ZnF2(110) carrying one additional ZnF2 formula unit, ligand transfer F* + AlCl(CH3)2 → CH3* + AlFCl(CH3), which hands CH3 to the added Zn atom (originally bonded to 5 F), 1.65 nm² surface cell by rev-vdW-DF2//r²SCAN+rVV10 (remark: r2SCAN+rVV10 missed its lab check on barriers; a higher saddle may lie on the way; a more strongly bound state lies off this path; a surface atom is also pulled from its site) -> overall barrier including desorption (largest rise from any state to a later one) 1.67 eV